formula	symmetry	case	functional	CBM effective mass [m_0]
tetragonal BiBrO	-	-	r2SCAN+D3(BJ)	0.37
monoclinic C₄O₂Se₄	P2₁/c, monoclinic	-	HSE06+D3	2.38
triclinic C₂₃H₁₁F₅Te₂S₂	P1̄, triclinic	-	r2SCAN+D3(BJ)	2.74
PdTeBr	C2/m	-	TASK	0.35
trigonal La₂S₉ScY₃	P3m1, trigonal	-	r2SCAN meta-GGA	2.29
Ca4Zr3O10	I4/mmm	-	r2SCAN meta-GGA	0.55
tetragonal NiRuSb₂Ti₂	I4̄2d, tetragonal	-	r2SCAN meta-GGA	0.98
cubic F₆PbRbRh	F4̄3m, cubic	at 4 GPa	DFT-LDA	0.88
rhombohedral S₂Sn	R3̄m, rhombohedral	at 1 GPa	TASK	0.49
rhombohedral BiFeO₃	R3c, rhombohedral	-2% biaxial strain in the (11-20) plane	r2SCAN meta-GGA	2.94
hexagonal SeTe₂	P6₃mc, hexagonal	-	TASK	0.17
monoclinic C₃H₃BrN₂O₃	P2₁/m, monoclinic	+0.5% biaxial strain in the (001) plane	rVV10	4.27